[r²SCAN] MoNi4Pt3 (I4/mmm): mean Bader basin volume (Mo) = 12.7 Å³, mean Bader basin volume (Ni) = 10.2 Å³, mean Bader basin volume (Pt) = 16.5 Å³
[r²SCAN] Ga4CdAs4Se (R3m): mean Bader basin volume (Cd) = 21.9 Å³, mean Bader basin volume (Ga) = 16.8 Å³, mean Bader basin volume (As) = 29.5 Å³, mean Bader basin volume (Se) = 30.9 Å³